Relaxed structures from a DFT study of Sc substituting for Cu at the Σ5 (310)[001] symmetric tilt grain boundary in fcc Cu; one Sc atom per 0.20 nm² of boundary, pulled along its normal at 0 K with the lateral lattice held, 40-site bicrystal 3.6 Å across at its narrowest with boundaries 12 Å apart

They can include metastable forms, forms that only their symmetry keeps from distorting, and reference structures, such as a clean host or a free molecule. Many lattices were held, and may come from another functional. Learned potentials proposed many of the starting structures, and made any amorphous part.

A periodic cell (38 Cu and 2 Sc atoms), relaxed in r2SCAN with the lattice held, which leaves a compressive stress of 2.8 GPa along z:
40
Lattice="3.5828 0 0 0 5.6649 0 0 0 23.3143" pbc="T T T"
Cu 0.903 1.074 0.007
Sc 2.694 4.722 0.008
Cu 0.903 3.123 1.231
Cu 2.694 1.451 1.638
Cu 0.902 5.419 2.151
Cu 2.693 3.733 2.791
Cu 0.902 1.983 3.365
Cu 2.693 0.311 3.876
Cu 0.902 4.275 4.421
Cu 2.693 2.553 5.019
Cu 0.901 0.842 5.574
Cu 2.693 4.815 6.097
Cu 0.901 3.105 6.653
Cu 2.693 1.383 7.251
Cu 0.902 5.348 7.796
Cu 2.693 3.677 8.307
Cu 0.902 1.927 8.881
Cu 2.694 0.242 9.521
Cu 0.902 4.211 10.035
Cu 2.694 2.54 10.442
Sc 0.903 0.944 11.665
Cu 2.694 4.592 11.664
Cu 2.695 2.543 12.888
Cu 0.903 4.215 13.295
Cu 2.695 0.247 13.808
Cu 0.903 1.933 14.448
Cu 2.695 3.683 15.022
Cu 0.904 5.355 15.533
Cu 2.695 1.392 16.078
Cu 0.904 3.113 16.675
Cu 2.695 4.824 17.231
Cu 0.904 0.851 17.755
Cu 2.695 2.561 18.31
Cu 0.904 4.283 18.908
Cu 2.695 0.319 19.452
Cu 0.904 1.99 19.964
Cu 2.695 3.739 20.538
Cu 0.904 5.424 21.178
Cu 2.695 1.456 21.691
Cu 0.904 3.126 22.099

A periodic cell (38 Cu and 2 Sc atoms), relaxed in r2SCAN with the lattice held, which leaves a tensile stress of 2.6 GPa along z:
40
Lattice="3.5828 0 0 0 5.6649 0 0 0 24.0137" pbc="T T T"
Cu 0.903 1.031 0.008
Sc 2.694 4.668 0.008
Cu 0.903 3.07 1.27
Cu 2.695 1.395 1.71
Cu 0.904 5.377 2.219
Cu 2.695 3.696 2.877
Cu 0.903 1.958 3.466
Cu 2.694 0.285 4.005
Cu 0.903 4.259 4.562
Cu 2.694 2.548 5.167
Cu 0.903 0.846 5.737
Cu 2.694 4.82 6.287
Cu 0.903 3.118 6.857
Cu 2.694 1.407 7.461
Cu 0.903 5.38 8.019
Cu 2.694 3.707 8.557
Cu 0.903 1.969 9.146
Cu 2.695 0.288 9.805
Cu 0.903 4.27 10.313
Cu 2.694 2.594 10.752
Sc 0.903 0.994 12.015
Cu 2.694 4.63 12.015
Cu 2.694 2.592 13.277
Cu 0.903 4.268 13.716
Cu 2.695 0.286 14.226
Cu 0.903 1.966 14.883
Cu 2.695 3.704 15.472
Cu 0.904 5.376 16.011
Cu 2.695 1.403 16.568
Cu 0.903 3.114 17.173
Cu 2.695 4.816 17.743
Cu 0.904 0.842 18.293
Cu 2.695 2.544 18.862
Cu 0.904 4.255 19.468
Cu 2.695 0.282 20.025
Cu 0.904 1.955 20.563
Cu 2.695 3.693 21.152
Cu 0.903 5.374 21.81
Cu 2.695 1.391 22.319
Cu 0.903 3.068 22.759

A periodic cell (38 Cu and 2 Sc atoms), relaxed in r2SCAN with the lattice held, which leaves a tensile stress of 7.2 GPa along z:
40
Lattice="3.5828 0 0 0 5.6649 0 0 0 24.7131" pbc="T T T"
Cu 0.906 1.013 0.006
Sc 2.697 4.636 0.005
Cu 0.906 3.035 1.315
Cu 2.697 1.355 1.779
Cu 0.906 5.347 2.285
Cu 2.697 3.671 2.964
Cu 0.906 1.941 3.568
Cu 2.698 0.269 4.128
Cu 0.906 4.249 4.7
Cu 2.698 2.546 5.313
Cu 0.906 0.849 5.898
Cu 2.698 4.826 6.47
Cu 0.906 3.129 7.054
Cu 2.698 1.426 7.668
Cu 0.906 5.406 8.238
Cu 2.698 3.734 8.799
Cu 0.906 2.004 9.403
Cu 2.698 0.327 10.083
Cu 0.906 4.319 10.588
Cu 2.697 2.639 11.053
Sc 0.906 1.038 12.362
Cu 2.697 4.66 12.363
Cu 2.697 2.638 13.672
Cu 0.906 4.318 14.136
Cu 2.697 0.326 14.642
Cu 0.906 2.003 15.321
Cu 2.697 3.732 15.925
Cu 0.906 5.404 16.485
Cu 2.697 1.424 17.056
Cu 0.906 3.126 17.67
Cu 2.698 4.823 18.254
Cu 0.906 0.847 18.826
Cu 2.697 2.544 19.411
Cu 0.906 4.247 20.025
Cu 2.697 0.267 20.595
Cu 0.906 1.939 21.156
Cu 2.697 3.669 21.76
Cu 0.906 5.346 22.439
Cu 2.697 1.354 22.945
Cu 0.906 3.034 23.409

A periodic cell (38 Cu and 2 Sc atoms), relaxed in r2SCAN with the lattice held, which leaves a tensile stress of 11.2 GPa along z:
40
Lattice="3.5828 0 0 0 5.6649 0 0 0 25.4126" pbc="T T T"
Cu 0.907 1.015 0.002
Sc 2.698 4.615 0.002
Cu 0.908 3.012 1.37
Cu 2.699 1.327 1.847
Cu 0.908 5.326 2.352
Cu 2.699 3.649 3.059
Cu 0.908 1.924 3.674
Cu 2.7 0.254 4.251
Cu 0.908 4.238 4.838
Cu 2.7 2.541 5.462
Cu 0.908 0.847 6.06
Cu 2.7 4.825 6.652
Cu 0.908 3.131 7.25
Cu 2.7 1.435 7.874
Cu 0.908 5.419 8.461
Cu 2.7 3.749 9.038
Cu 0.908 2.024 9.653
Cu 2.699 0.347 10.36
Cu 0.908 4.346 10.865
Cu 2.699 2.661 11.341
Sc 0.907 1.059 12.709
Cu 2.698 4.659 12.709
Cu 2.698 2.661 14.077
Cu 0.907 4.346 14.553
Cu 2.698 0.348 15.058
Cu 0.907 2.024 15.765
Cu 2.698 3.749 16.381
Cu 0.907 5.419 16.957
Cu 2.698 1.436 17.544
Cu 0.906 3.133 18.167
Cu 2.698 4.827 18.766
Cu 0.907 0.849 19.357
Cu 2.698 2.543 19.956
Cu 0.907 4.24 20.579
Cu 2.698 0.256 21.166
Cu 0.907 1.926 21.743
Cu 2.698 3.651 22.358
Cu 0.907 5.328 23.065
Cu 2.698 1.329 23.57
Cu 0.907 3.014 24.047

A periodic cell (38 Cu and 2 Sc atoms), relaxed in r2SCAN with the lattice held, which leaves a tensile stress of 14.5 GPa along z:
40
Lattice="3.5828 0 0 0 5.6649 0 0 0 26.112" pbc="T T T"
Cu 0.91 1.034 0.002
Sc 2.701 4.597 0.002
Cu 0.91 2.999 1.446
Cu 2.702 1.308 1.916
Cu 0.911 5.311 2.426
Cu 2.702 3.634 3.164
Cu 0.911 1.91 3.788
Cu 2.703 0.243 4.378
Cu 0.911 4.229 4.982
Cu 2.703 2.536 5.613
Cu 0.911 0.844 6.226
Cu 2.703 4.825 6.834
Cu 0.911 3.133 7.446
Cu 2.703 1.44 8.078
Cu 0.911 5.427 8.682
Cu 2.702 3.759 9.271
Cu 0.911 2.036 9.895
Cu 2.702 0.359 10.633
Cu 0.911 4.362 11.143
Cu 2.702 2.672 11.614
Sc 0.91 1.073 13.058
Cu 2.702 4.637 13.057
Cu 2.701 2.672 14.502
Cu 0.91 4.363 14.972
Cu 2.702 0.36 15.483
Cu 0.91 2.037 16.221
Cu 2.702 3.761 16.844
Cu 0.91 5.428 17.434
Cu 2.702 1.442 18.038
Cu 0.91 3.135 18.67
Cu 2.702 4.827 19.282
Cu 0.91 0.846 19.89
Cu 2.702 2.538 20.503
Cu 0.91 4.23 21.134
Cu 2.702 0.244 21.738
Cu 0.91 1.911 22.328
Cu 2.702 3.635 22.952
Cu 0.91 5.312 23.69
Cu 2.702 1.309 24.2
Cu 0.91 2.999 24.67

A periodic cell (38 Cu and 2 Sc atoms), relaxed in r2SCAN with the lattice held, which leaves a tensile stress of 16.8 GPa along z:
40
Lattice="3.5828 0 0 0 5.6649 0 0 0 26.8114" pbc="T T T"
Cu 0.912 1.085 -0.001
Sc 2.702 4.595 0
Cu 0.912 3.004 1.542
Cu 2.703 1.306 1.985
Cu 0.912 5.313 2.513
Cu 2.704 3.631 3.282
Cu 0.912 1.905 3.906
Cu 2.703 0.241 4.505
Cu 0.912 4.227 5.13
Cu 2.703 2.537 5.765
Cu 0.912 0.845 6.388
Cu 2.703 4.827 7.013
Cu 0.912 3.136 7.636
Cu 2.703 1.445 8.271
Cu 0.911 5.431 8.896
Cu 2.702 3.767 9.495
Cu 0.91 2.04 10.118
Cu 2.702 0.358 10.889
Cu 0.91 4.365 11.416
Cu 2.701 2.667 11.859
Sc 0.909 1.075 13.405
Cu 2.701 4.584 13.402
Cu 2.7 2.668 14.949
Cu 0.909 4.366 15.391
Cu 2.7 0.359 15.92
Cu 0.909 2.04 16.69
Cu 2.701 3.766 17.313
Cu 0.909 5.43 17.913
Cu 2.701 1.444 18.538
Cu 0.91 3.134 19.173
Cu 2.701 4.825 19.796
Cu 0.91 0.844 20.423
Cu 2.701 2.535 21.045
Cu 0.91 4.225 21.68
Cu 2.702 0.239 22.305
Cu 0.91 1.904 22.904
Cu 2.702 3.631 23.528
Cu 0.91 5.313 24.298
Cu 2.702 1.306 24.825
Cu 0.91 3.004 25.268

A periodic cell (38 Cu and 2 Sc atoms), relaxed in r2SCAN with the lattice held, which leaves a tensile stress of 18.3 GPa along z:
40
Lattice="3.5828 0 0 0 5.6649 0 0 0 27.5109" pbc="T T T"
Cu 0.911 1.164 0.002
Sc 2.702 4.6 0.002
Cu 0.911 3.017 1.662
Cu 2.703 1.308 2.062
Cu 0.912 5.318 2.637
Cu 2.703 3.628 3.421
Cu 0.912 1.902 4.039
Cu 2.703 0.239 4.646
Cu 0.912 4.224 5.291
Cu 2.703 2.534 5.926
Cu 0.912 0.843 6.558
Cu 2.703 4.824 7.201
Cu 0.912 3.133 7.833
Cu 2.704 1.443 8.469
Cu 0.912 5.428 9.113
Cu 2.704 3.765 9.721
Cu 0.912 2.039 10.339
Cu 2.704 0.349 11.123
Cu 0.912 4.358 11.696
Cu 2.703 2.649 12.098
Sc 0.911 1.065 13.757
Cu 2.704 4.502 13.757
Cu 2.703 2.648 15.417
Cu 0.911 4.358 15.818
Cu 2.703 0.348 16.391
Cu 0.911 2.038 17.176
Cu 2.703 3.763 17.794
Cu 0.911 5.426 18.401
Cu 2.703 1.441 19.046
Cu 0.911 3.131 19.681
Cu 2.702 4.822 20.313
Cu 0.911 0.841 20.956
Cu 2.702 2.532 21.589
Cu 0.911 4.222 22.223
Cu 2.702 0.237 22.868
Cu 0.911 1.9 23.476
Cu 2.702 3.626 24.094
Cu 0.911 5.316 24.878
Cu 2.702 1.307 25.451
Cu 0.911 3.016 25.853

A periodic cell (38 Cu and 2 Sc atoms), relaxed in r2SCAN with the lattice held, which leaves a tensile stress of 19.2 GPa along z:
40
Lattice="3.5828 0 0 0 5.6649 0 0 0 28.2103" pbc="T T T"
Cu 0.912 1.278 -0.001
Sc 2.701 4.616 0.001
Cu 0.911 3.043 1.786
Cu 2.702 1.316 2.161
Cu 0.912 5.324 2.817
Cu 2.703 3.625 3.571
Cu 0.911 1.907 4.179
Cu 2.703 0.243 4.798
Cu 0.912 4.225 5.453
Cu 2.703 2.534 6.091
Cu 0.912 0.843 6.728
Cu 2.703 4.823 7.38
Cu 0.912 3.132 8.017
Cu 2.703 1.441 8.655
Cu 0.912 5.422 9.311
Cu 2.703 3.759 9.929
Cu 0.912 2.041 10.536
Cu 2.703 0.342 11.29
Cu 0.911 4.351 11.948
Cu 2.703 2.623 12.323
Sc 0.91 1.054 14.117
Cu 2.703 4.394 14.105
Cu 2.701 2.628 15.89
Cu 0.91 4.354 16.264
Cu 2.701 0.346 16.916
Cu 0.91 2.044 17.674
Cu 2.702 3.763 18.284
Cu 0.91 5.426 18.901
Cu 2.702 1.445 19.556
Cu 0.91 3.136 20.194
Cu 2.702 4.827 20.832
Cu 0.911 0.847 21.483
Cu 2.702 2.538 22.12
Cu 0.91 4.229 22.758
Cu 2.702 0.247 23.414
Cu 0.91 1.911 24.031
Cu 2.702 3.629 24.639
Cu 0.911 5.328 25.394
Cu 2.702 1.319 26.05
Cu 0.91 3.047 26.425

A periodic cell (38 Cu and 2 Sc atoms), relaxed in r2SCAN with the lattice held, which leaves a tensile stress of 19.4 GPa along z:
40
Lattice="3.5828 0 0 0 5.6649 0 0 0 28.56" pbc="T T T"
Cu 0.915 3.066 1.845
Cu 2.706 1.327 2.226
Cu 0.915 5.33 2.933
Cu 2.706 3.627 3.653
Cu 0.915 1.917 4.251
Cu 2.707 0.251 4.882
Cu 0.915 4.23 5.538
Cu 2.706 2.54 6.176
Cu 0.915 0.849 6.814
Cu 2.707 4.829 7.472
Cu 0.916 3.138 8.109
Cu 2.707 1.448 8.749
Cu 0.916 5.427 9.404
Cu 2.707 3.763 10.033
Cu 0.916 2.049 10.634
Cu 2.708 0.347 11.364
Cu 0.917 4.352 12.06
Cu 2.708 2.617 12.435
Sc 0.918 1.056 14.279
Cu 2.711 4.331 14.288
Cu 2.711 2.611 16.131
Cu 0.919 4.349 16.498
Cu 2.711 0.342 17.198
Cu 0.92 2.046 17.931
Cu 2.711 3.759 18.532
Cu 0.92 5.424 19.159
Cu 2.711 1.446 19.814
Cu 0.918 3.136 20.453
Cu 2.71 4.827 21.092
Cu 0.918 0.848 21.747
Cu 2.709 2.539 22.387
Cu 0.917 4.23 23.024
Cu 2.708 0.251 23.681
Cu 0.916 1.915 24.307
Cu 2.708 3.63 24.909
Cu 0.916 5.332 25.65
Cu 2.706 1.326 26.338
Cu 0.915 3.06 26.705
Sc 2.705 4.622 28.517
Cu 0.915 1.347 28.551

A periodic cell (38 Cu and 2 Sc atoms), relaxed in PBEsol with the lattice held, which leaves a compressive stress of 2.7 GPa along z:
40
Lattice="3.5692 0 0 0 5.6434 0 0 0 23.2259" pbc="T T T"
Cu 0.904 1.053 -0.001
Sc 2.688 4.697 -0.001
Cu 0.903 3.109 1.211
Cu 2.688 1.443 1.616
Cu 0.904 5.394 2.131
Cu 2.688 3.717 2.767
Cu 0.904 1.974 3.339
Cu 2.688 0.309 3.851
Cu 0.904 4.257 4.395
Cu 2.688 2.544 4.989
Cu 0.904 0.84 5.544
Cu 2.688 4.797 6.067
Cu 0.904 3.094 6.622
Cu 2.688 1.38 7.216
Cu 0.904 5.328 7.76
Cu 2.688 3.663 8.272
Cu 0.903 1.92 8.844
Cu 2.688 0.243 9.48
Cu 0.904 4.194 9.995
Cu 2.688 2.528 10.4
Sc 0.903 0.94 11.612
Cu 2.689 4.584 11.612
Cu 2.688 2.528 12.824
Cu 0.904 4.194 13.229
Cu 2.688 0.243 13.744
Cu 0.904 1.92 14.38
Cu 2.688 3.663 14.953
Cu 0.904 5.328 15.464
Cu 2.688 1.379 16.008
Cu 0.904 3.093 16.602
Cu 2.688 4.797 17.157
Cu 0.904 0.84 17.68
Cu 2.688 2.543 18.235
Cu 0.904 4.257 18.829
Cu 2.688 0.309 19.373
Cu 0.904 1.974 19.885
Cu 2.688 3.717 20.456
Cu 0.904 5.394 21.093
Cu 2.688 1.443 21.608
Cu 0.904 3.109 22.013

A periodic cell (38 Cu and 2 Sc atoms), relaxed in PBEsol with the lattice held, which leaves a tensile stress of 3.0 GPa along z:
40
Lattice="3.5692 0 0 0 5.6434 0 0 0 23.9227" pbc="T T T"
Cu 0.895 1.015 -0.001
Sc 2.68 4.649 0.001
Cu 0.895 3.06 1.25
Cu 2.68 1.388 1.687
Cu 0.896 5.353 2.199
Cu 2.68 3.679 2.854
Cu 0.896 1.949 3.44
Cu 2.68 0.282 3.978
Cu 0.895 4.24 4.535
Cu 2.68 2.536 5.138
Cu 0.895 0.84 5.706
Cu 2.68 4.799 6.256
Cu 0.895 3.103 6.824
Cu 2.68 1.399 7.427
Cu 0.895 5.357 7.984
Cu 2.68 3.691 8.522
Cu 0.895 1.96 9.109
Cu 2.68 0.287 9.763
Cu 0.895 4.252 10.275
Cu 2.68 2.58 10.712
Sc 0.895 0.991 11.962
Cu 2.68 4.625 11.961
Cu 2.68 2.58 13.211
Cu 0.895 4.252 13.649
Cu 2.68 0.288 14.16
Cu 0.895 1.96 14.815
Cu 2.68 3.692 15.401
Cu 0.895 5.358 15.939
Cu 2.68 1.401 16.497
Cu 0.895 3.104 17.099
Cu 2.68 4.8 17.667
Cu 0.895 0.841 18.217
Cu 2.68 2.537 18.786
Cu 0.895 4.241 19.388
Cu 2.68 0.283 19.946
Cu 0.896 1.949 20.484
Cu 2.68 3.68 21.07
Cu 0.896 5.353 21.724
Cu 2.68 1.388 22.236
Cu 0.895 3.061 22.673

A periodic cell (38 Cu and 2 Sc atoms), relaxed in PBEsol with the lattice held, which leaves a tensile stress of 7.7 GPa along z:
40
Lattice="3.5692 0 0 0 5.6434 0 0 0 24.6194" pbc="T T T"
Cu 0.894 0.989 0.002
Sc 2.679 4.611 0.001
Cu 0.895 3.02 1.296
Cu 2.679 1.343 1.76
Cu 0.894 5.317 2.269
Cu 2.679 3.648 2.945
Cu 0.895 1.925 3.544
Cu 2.679 0.259 4.106
Cu 0.894 4.222 4.677
Cu 2.679 2.527 5.287
Cu 0.894 0.836 5.87
Cu 2.679 4.797 6.443
Cu 0.894 3.106 7.026
Cu 2.679 1.41 7.637
Cu 0.894 5.374 8.208
Cu 2.679 3.709 8.769
Cu 0.894 1.986 9.368
Cu 2.679 0.315 10.045
Cu 0.895 4.291 10.554
Cu 2.679 2.614 11.016
Sc 0.895 1.022 12.312
Cu 2.679 4.644 12.311
Cu 2.679 2.613 13.606
Cu 0.895 4.291 14.069
Cu 2.679 0.316 14.578
Cu 0.895 1.986 15.255
Cu 2.679 3.709 15.854
Cu 0.894 5.375 16.415
Cu 2.679 1.411 16.986
Cu 0.894 3.107 17.597
Cu 2.679 4.797 18.18
Cu 0.895 0.836 18.752
Cu 2.679 2.527 19.335
Cu 0.895 4.223 19.947
Cu 2.679 0.259 20.517
Cu 0.895 1.925 21.078
Cu 2.679 3.647 21.678
Cu 0.894 5.317 22.353
Cu 2.679 1.342 22.864
Cu 0.894 3.019 23.326

A periodic cell (38 Cu and 2 Sc atoms), relaxed in PBEsol with the lattice held, which leaves a tensile stress of 11.9 GPa along z:
40
Lattice="3.5692 0 0 0 5.6434 0 0 0 25.3162" pbc="T T T"
Cu 0.893 0.984 -0.001
Sc 2.678 4.585 -0.001
Cu 0.894 2.993 1.348
Cu 2.678 1.311 1.825
Cu 0.894 5.292 2.336
Cu 2.678 3.623 3.037
Cu 0.894 1.906 3.649
Cu 2.678 0.241 4.227
Cu 0.893 4.208 4.814
Cu 2.678 2.518 5.435
Cu 0.894 0.83 6.031
Cu 2.678 4.794 6.624
Cu 0.893 3.106 7.221
Cu 2.678 1.416 7.842
Cu 0.894 5.383 8.428
Cu 2.678 3.718 9.007
Cu 0.893 2.001 9.619
Cu 2.678 0.333 10.32
Cu 0.894 4.315 10.83
Cu 2.678 2.632 11.308
Sc 0.894 1.041 12.656
Cu 2.678 4.642 12.657
Cu 2.678 2.632 14.006
Cu 0.894 4.315 14.485
Cu 2.678 0.333 14.993
Cu 0.893 2.002 15.695
Cu 2.678 3.719 16.307
Cu 0.894 5.385 16.885
Cu 2.678 1.417 17.472
Cu 0.894 3.107 18.093
Cu 2.678 4.795 18.69
Cu 0.894 0.832 19.282
Cu 2.678 2.519 19.879
Cu 0.893 4.209 20.5
Cu 2.678 0.242 21.087
Cu 0.894 1.907 21.665
Cu 2.678 3.624 22.276
Cu 0.894 5.293 22.978
Cu 2.678 1.311 23.488
Cu 0.894 2.994 23.966

A periodic cell (38 Cu and 2 Sc atoms), relaxed in PBEsol with the lattice held, which leaves a tensile stress of 15.2 GPa along z:
40
Lattice="3.5692 0 0 0 5.6434 0 0 0 26.013" pbc="T T T"
Cu 0.896 2.988 1.413
Cu 2.681 1.299 1.892
Cu 0.897 5.285 2.408
Cu 2.681 3.615 3.138
Cu 0.896 1.899 3.756
Cu 2.681 0.235 4.349
Cu 0.896 4.203 4.955
Cu 2.681 2.517 5.583
Cu 0.896 0.831 6.194
Cu 2.681 4.796 6.804
Cu 0.896 3.109 7.414
Cu 2.68 1.423 8.043
Cu 0.896 5.391 8.648
Cu 2.68 3.727 9.241
Cu 0.896 2.011 9.859
Cu 2.68 0.341 10.592
Cu 0.896 4.326 11.106
Cu 2.681 2.638 11.584
Sc 0.896 1.048 13.004
Cu 2.68 4.618 13.002
Cu 2.681 2.639 14.423
Cu 0.896 4.328 14.899
Cu 2.681 0.343 15.416
Cu 0.896 2.013 16.147
Cu 2.68 3.73 16.765
Cu 0.896 5.393 17.357
Cu 2.681 1.425 17.963
Cu 0.896 3.111 18.592
Cu 2.681 4.797 19.202
Cu 0.897 0.833 19.812
Cu 2.681 2.519 20.423
Cu 0.896 4.206 21.051
Cu 2.681 0.237 21.656
Cu 0.897 1.9 22.249
Cu 2.682 3.617 22.867
Cu 0.897 5.286 23.6
Cu 2.681 1.301 24.113
Cu 0.896 2.989 24.592
Cu 0.897 1.007 26.008
Sc 2.681 4.578 26.01

A periodic cell (38 Cu and 2 Sc atoms), relaxed in PBEsol with the lattice held, which leaves a tensile stress of 17.6 GPa along z:
40
Lattice="3.5692 0 0 0 5.6434 0 0 0 26.7098" pbc="T T T"
Cu 0.898 2.99 1.504
Cu 2.682 1.295 1.961
Cu 0.898 5.283 2.494
Cu 2.682 3.609 3.252
Cu 0.897 1.892 3.874
Cu 2.682 0.23 4.476
Cu 0.897 4.198 5.103
Cu 2.682 2.514 5.734
Cu 0.898 0.828 6.357
Cu 2.682 4.793 6.984
Cu 0.897 3.107 7.609
Cu 2.682 1.422 8.24
Cu 0.897 5.391 8.863
Cu 2.681 3.73 9.467
Cu 0.897 2.012 10.089
Cu 2.682 0.338 10.848
Cu 0.898 4.327 11.38
Cu 2.682 2.631 11.837
Sc 0.897 1.047 13.348
Cu 2.681 4.57 13.346
Cu 2.681 2.632 14.857
Cu 0.897 4.327 15.314
Cu 2.681 0.339 15.846
Cu 0.896 2.012 16.605
Cu 2.681 3.73 17.226
Cu 0.896 5.391 17.83
Cu 2.68 1.423 18.456
Cu 0.896 3.108 19.088
Cu 2.681 4.794 19.71
Cu 0.896 0.829 20.338
Cu 2.681 2.515 20.962
Cu 0.896 4.199 21.593
Cu 2.68 0.231 22.218
Cu 0.896 1.893 22.822
Cu 2.681 3.611 23.442
Cu 0.896 5.284 24.202
Cu 2.682 1.295 24.735
Cu 0.897 2.99 25.191
Cu 0.897 1.054 26.702
Sc 2.681 4.575 26.703

A periodic cell (38 Cu and 2 Sc atoms), relaxed in PBEsol with the lattice held, which leaves a tensile stress of 19.1 GPa along z:
40
Lattice="3.5692 0 0 0 5.6434 0 0 0 27.4065" pbc="T T T"
Cu 0.895 3.009 1.623
Cu 2.679 1.302 2.035
Cu 0.895 5.295 2.613
Cu 2.678 3.613 3.387
Cu 0.894 1.893 4.002
Cu 2.68 0.233 4.615
Cu 0.894 4.2 5.258
Cu 2.679 2.515 5.891
Cu 0.894 0.829 6.523
Cu 2.679 4.793 7.165
Cu 0.894 3.106 7.799
Cu 2.679 1.421 8.43
Cu 0.894 5.388 9.075
Cu 2.679 3.727 9.687
Cu 0.894 2.009 10.301
Cu 2.679 0.326 11.074
Cu 0.894 4.319 11.654
Cu 2.679 2.612 12.066
Sc 0.894 1.036 13.696
Cu 2.679 4.484 13.696
Cu 2.679 2.612 15.326
Cu 0.894 4.319 15.739
Cu 2.678 0.326 16.319
Cu 0.894 2.009 17.091
Cu 2.678 3.727 17.705
Cu 0.894 5.387 18.317
Cu 2.678 1.421 18.963
Cu 0.894 3.106 19.595
Cu 2.678 4.792 20.227
Cu 0.893 0.828 20.871
Cu 2.678 2.515 21.501
Cu 0.894 4.199 22.135
Cu 2.679 0.232 22.778
Cu 0.894 1.892 23.391
Cu 2.679 3.611 24.006
Cu 0.894 5.294 24.777
Cu 2.679 1.3 25.359
Cu 0.894 3.008 25.77
Cu 0.895 1.136 27.401
Sc 2.679 4.585 27.401

A periodic cell (38 Cu and 2 Sc atoms), relaxed in PBEsol with the lattice held, which leaves a tensile stress of 19.9 GPa along z:
40
Lattice="3.5692 0 0 0 5.6434 0 0 0 28.1033" pbc="T T T"
Cu 0.892 3.035 1.752
Cu 2.677 1.308 2.124
Cu 0.892 5.303 2.791
Cu 2.677 3.61 3.539
Cu 0.893 1.898 4.142
Cu 2.677 0.237 4.765
Cu 0.893 4.199 5.42
Cu 2.677 2.514 6.054
Cu 0.892 0.828 6.69
Cu 2.677 4.791 7.343
Cu 0.892 3.104 7.98
Cu 2.676 1.419 8.614
Cu 0.892 5.381 9.269
Cu 2.677 3.721 9.892
Cu 0.893 2.009 10.495
Cu 2.677 0.315 11.242
Cu 0.892 4.311 11.911
Cu 2.677 2.584 12.281
Sc 0.893 1.02 14.039
Cu 2.678 4.368 14.044
Cu 2.677 2.582 15.808
Cu 0.891 4.31 16.179
Cu 2.677 0.315 16.85
Cu 0.892 2.009 17.596
Cu 2.676 3.721 18.198
Cu 0.892 5.381 18.822
Cu 2.676 1.418 19.477
Cu 0.892 3.104 20.11
Cu 2.677 4.79 20.748
Cu 0.893 0.827 21.401
Cu 2.677 2.514 22.037
Cu 0.892 4.198 22.671
Cu 2.676 0.236 23.325
Cu 0.892 1.896 23.949
Cu 2.677 3.61 24.552
Cu 0.892 5.302 25.303
Cu 2.677 1.307 25.966
Cu 0.892 3.033 26.338
Cu 0.892 1.245 28.098
Sc 2.677 4.598 28.09

A periodic cell (38 Cu and 2 Sc atoms), relaxed in PBEsol with the lattice held, which leaves a tensile stress of 20.1 GPa along z:
40
Lattice="3.5692 0 0 0 5.6434 0 0 0 28.4517" pbc="T T T"
Cu 0.893 3.047 1.814
Cu 2.679 1.31 2.18
Cu 0.893 5.304 2.894
Cu 2.679 3.607 3.615
Cu 0.893 1.901 4.212
Cu 2.678 0.239 4.844
Cu 0.893 4.199 5.498
Cu 2.678 2.515 6.135
Cu 0.893 0.828 6.77
Cu 2.677 4.79 7.427
Cu 0.893 3.104 8.064
Cu 2.678 1.419 8.697
Cu 0.893 5.38 9.353
Cu 2.677 3.718 9.984
Cu 0.894 2.011 10.582
Cu 2.678 0.314 11.301
Cu 0.893 4.307 12.018
Cu 2.678 2.571 12.383
Sc 0.894 1.017 14.204
Cu 2.678 4.297 14.221
Cu 2.679 2.561 16.05
Cu 0.893 4.299 16.414
Cu 2.678 0.306 17.134
Cu 0.894 2.005 17.852
Cu 2.678 3.709 18.449
Cu 0.894 5.372 19.078
Cu 2.678 1.412 19.738
Cu 0.894 3.096 20.371
Cu 2.679 4.783 21.006
Cu 0.895 0.819 21.664
Cu 2.678 2.504 22.301
Cu 0.894 4.189 22.933
Cu 2.679 0.228 23.593
Cu 0.894 1.891 24.221
Cu 2.678 3.597 24.819
Cu 0.895 5.294 25.542
Cu 2.679 1.3 26.255
Cu 0.894 3.036 26.617
Cu 0.891 1.304 28.448
Sc 2.677 4.594 28.434

A periodic cell (38 Cu and 2 Sc atoms), relaxed in PBEsol with the lattice held, which leaves a tensile stress of 20.0 GPa along z:
40
Lattice="3.5692 0 0 0 5.6434 0 0 0 28.6259" pbc="T T T"
Cu 0.891 3.052 1.856
Cu 2.677 1.311 2.236
Cu 0.892 5.299 2.971
Cu 2.676 3.6 3.669
Cu 0.892 1.898 4.262
Cu 2.676 0.234 4.896
Cu 0.892 4.194 5.553
Cu 2.676 2.51 6.186
Cu 0.892 0.824 6.823
Cu 2.676 4.787 7.478
Cu 0.892 3.1 8.115
Cu 2.676 1.416 8.749
Cu 0.893 5.375 9.406
Cu 2.676 3.713 10.038
Cu 0.892 2.01 10.633
Cu 2.677 0.313 11.337
Cu 0.891 4.301 12.061
Cu 2.677 2.564 12.439
Sc 0.893 1.029 14.282
Cu 2.678 4.261 14.305
Cu 2.678 2.556 16.169
Cu 0.893 4.297 16.547
Cu 2.678 0.308 17.282
Cu 0.893 2.007 17.98
Cu 2.678 3.709 18.573
Cu 0.893 5.37 19.208
Cu 2.678 1.412 19.864
Cu 0.893 3.096 20.498
Cu 2.678 4.781 21.134
Cu 0.893 0.818 21.789
Cu 2.678 2.504 22.427
Cu 0.893 4.188 23.06
Cu 2.677 0.229 23.716
Cu 0.893 1.89 24.348
Cu 2.678 3.594 24.944
Cu 0.892 5.29 25.649
Cu 2.678 1.302 26.375
Cu 0.893 3.039 26.75
Cu 0.892 1.345 28.619
Sc 2.676 4.578 28.586
